DFT results

According to HSE06, dolomite CaMgC2O6 (space group R-3) (+1.5% uniaxial strain along [0001]) has a computed band gap of 7.16 eV.

At the DD-r2SCANH level, Mg4Al3GaAs4O4 (space group P1) shows a computed band gap of 2.50 eV.

According to PBEsol, Al6P3AsSb2 (space group P3m1) has a computed band gap of 0.20 eV.

At the LDA level, 2H-WS2 shows a computed band gap of 0.96 eV. Measurements on it find a band gap of 1.35 eV (2H, bulk).

According to HSE06, K2SnPbF6 (space group Pm) has a computed band gap of 4.52 eV.

At the evGW0@r2SCAN level, rock-salt MgO (+2% uniaxial strain along [001]) shows a computed band gap of 8.00 eV. In experiments on unstrained MgO (Fm-3m), the band gap is 7.6 eV.

At the HSE12 level, SrGeF6 (space group Fm-3m) shows a computed band gap of 9.32 eV.

At the PBEsol level, HfTa3N4 (space group Pmmm) shows a computed band gap of 0.00 eV.